According to PET-OMAD-S (machine-learned potential), HfZrAu2 (P4mm) has a bulk modulus of 137 GPa.